DFT results

Task: estimate the PBEsol+SOC result for tetragonal In<sub>4</sub>NPAs<sub>2</sub> [P-42m, No. 111].
Answer: D(E) averaged from about 0.2 eV below to about 0.2 eV above E<sub>F</sub> 0.103 states/eV per atom

Task: estimate the r²SCAN result for monoclinic Mg<sub>2</sub>Cd<sub>2</sub>Zn<sub>2</sub>Se<sub>5</sub>S [C2, No. 5].
Answer: mean atomic volume 25.2 Å3/atom

In the lab, TiHfO4 (Pbcn) shows a density of 7.21 g/cm³.
Q: What does HSE06 give for TiHfO4 [I41/a]?
A: The ρ<sub>calc</sub> is 7.595 g cm⁻³, the mean nearest-neighbor separation is 1.886 Å, the lattice parameter a is 4.937 Å and the avg. NN distance at the Hf site (4 neighbors) is 2.134 Å.

Q: What does r²SCAN give for trigonal MgSnSeO<sub>6</sub> [P312, No. 149]?
A: The computed VBM–CBM gap is 2.45 eV.

Task: estimate the optPBE-vdW result for chalcopyrite AgAlSe<sub>2</sub> [I-42d, No. 122].
Answer: ΔE<sub>f</sub> -0.65 eV/atom

As measured, SiO2 (phase not stated) has a formation enthalpy of -217.7 kcal/mol, or -3.147 eV/atom (298 K, crystalline).
Q: What does HSE06 give for monoclinic SiO<sub>2</sub> [C2/m, No. 12]?
A: The ΔE<sub>f</sub> is -2.71 eV/atom.

Task: estimate the vdW-DF-C09 result for HfS2 [R-3m] (-0.5% uniaxial strain along [0001]).
Answer: computed direct band gap 1.786 eV

Task: estimate the TASK result for zinc-blende InBi.
Answer: D(E) averaged from about 0.4 eV below to about 0.4 eV above E<sub>F</sub> 0.061 states/eV per atom

Q: What does r2SCAN+SOC give for rhombohedral Sn<sub>3</sub>Si<sub>4</sub>C<sub>3</sub> [R3m, No. 160] (+3% (0001) biaxial strain, out-of-plane dimension fixed)?
A: The average in-plane stress (σ<sub>xx</sub> + σ<sub>yy</sub>)/2 (tensile > 0) is 5.559 GPa.

Task: estimate the optB86b-vdW result for orthorhombic TiNbC<sub>2</sub> [Pmm2, No. 25].
Answer: D(E) averaged from about 0.2 eV below to about 0.2 eV above E<sub>F</sub> 0.851 states/eV per atom and ⟨v<sub>F</sub>⟩ 2.632 10⁵ m/s

Task: estimate the rVV10 result for Pt5Se6Te4 [P3m1] (at 0.5 GPa) (remark: without LO-TO splitting).
Answer: top zone-centre optical mode 189 cm-1

Q: What does LAK give for tetragonal AgAuIn<sub>4</sub> [P4/mmm, No. 123] (keeping the NiAuIn<sub>4</sub> lattice)?
A: The D(E) averaged from about 0.2 eV below to about 0.2 eV above E<sub>F</sub> is 0.286 states/eV per atom.

Task: estimate the PET-MAD-S 1.6 (machine-learned potential) result for tetragonal Pb<sub>3</sub>GeTe<sub>8</sub> [P422, No. 89] (remark: doubtful: the cell and its end members may not have kept one structure).
Answer: mixing energy relative to PbTe<sub>2</sub> and GeTe<sub>2</sub> in the I4/mcm structure 9.532 meV atom⁻¹

Task: estimate the PBEsol result for trigonal Hf<sub>2</sub>Nb<sub>3</sub>N<sub>4</sub> [P-3m1, No. 164] (remark: without LO-TO splitting).
Answer: top zone-centre optical mode 560 cm-1

Q: What does optB88-vdW give for CuBO2 [I-42d]?
A: The ΔE<sub>f</sub> is -1.68 eV/atom.

Task: estimate the SCAN result for hexagonal ScCu<sub>2</sub> [P6/mmm, No. 191].
Answer: D(E) averaged from about 0.2 eV below to about 0.2 eV above E<sub>F</sub> 0.671 states/eV per atom and ⟨v<sub>F</sub>⟩ 4.829 10⁵ m/s

Task: estimate the PBE0-1/3 result for Hg3ZnTe4 [Pm] (-3.6% uniaxial strain along [100], other dimensions held).
Answer: computed direct band gap 1.744 eV

Task: estimate the HSE12 result for orthorhombic Ta<sub>3</sub>Ga<sub>2</sub>B<sub>2</sub> [Immm, No. 71].
Answer: D(E) averaged from about 0.4 eV below to about 0.4 eV above E<sub>F</sub> 0.279 states/eV per atom

Q: What does LDA give for Zn3InO4 [I-42m]?
A: The D(E) averaged from about 0.2 eV below to about 0.2 eV above E<sub>F</sub> is 0.143 states/eV per atom.

Q: What does r2SCAN+SOC give for ScSn [Cmcm]?
A: The mean atomic volume is 23.7 Å3/atom.

Task: estimate the PET-OMat-S (machine-learned potential) result for tetragonal Rh<sub>2</sub>Cu<sub>3</sub> [I4/mmm, No. 139].
Answer: mean atomic volume 12.9 Å3/atom

Q: What does PBEsol give for tetragonal YbCo<sub>2</sub>Ge<sub>2</sub> [I4/mmm, No. 139] (remark: doubtful: it relaxed to a cell whose proportions differ from the given one's by over 8%)?
A: The D(E) averaged from about 0.4 eV below to about 0.4 eV above E<sub>F</sub> is 2.462 states/eV per atom.

Task: estimate the PET-OMat-S (machine-learned potential) result for trigonal AlB<sub>3</sub>P<sub>2</sub>As<sub>2</sub> [P3m1, No. 156] ((0001) biaxial strain, ε = +2%) (remark: without LO-TO splitting).
Answer: top zone-centre optical mode 724 cm-1

Task: estimate the SevenNet-l3i5 (machine-learned potential) result for Ti2Ni2Ga [Cmmm] (remark: doubtful: it relaxed to a cell whose proportions differ from the given one's by over 8%; without LO-TO splitting).
Answer: top zone-centre optical mode 282 cm-1